RPBE//r²SCAN+rVV10 gives the etch step (*Ge)3GeH + HBr(g) → (*Ge)2GeHBr + *GeH (HBr breaking the Ge-Ge back bond) on H-covered Ge(111) with one adatom bound to each topmost Ge (periodic slab with a lateral area of 1.25 nm²) (remark: r2SCAN+rVV10 missed its lab check on barriers) a barrier height ΔE‡ above the adsorbed pre-reaction complex of 1.79 eV, a ΔE_TS vs. isolated reactants of 1.84 eV, a backward barrier of 1.11 eV and an E_a,overall (largest value of later-state energy minus earlier-state energy) of 1.84 eV.